Crystal  Symmetry  Method  Result
B4AsN3  P-43m  PET-OMAD-S (machine-learned potential)  shear modulus (VRH average) 206.2 GPa; Young's modulus E in the Hill approximation 490.9 GPa; frequency of the highest optical mode at Γ in the computed cell 1126 cm⁻¹; BN–BAs mixing energy (F-43m endmembers as reference) 669.5 meV per atom; Voigt-Reuss-Hill Poisson ratio ν_VRH 0.190; empirically estimated Vickers hardness 31.14 GPa
half-Heusler LiCdN  F-43m  PET-OMat-S (machine-learned potential)  V/N 13.1 Å3/atom